DFT results

Hg3SnSe2Te2 (space group Cmm2); r2SCAN meta-GGA; formation energy per atom: -0.2 eV per atom